Calculated properties

According to HSE06 hybrid DFT, Cs2NaAsBr6 in Fm-3m has a calculated electronic band gap of 3.22 eV.